First-principles data

4H-SiC, As_{Si}–C_{Si}, 4H host, C1-symmetric defect of net charge +1 by RPBE at r2SCAN's lattice (remark: the defect has a further local mode, which wasn't calculated) => mean C–C distance (defect C to 4 neighbours) 1.663 Å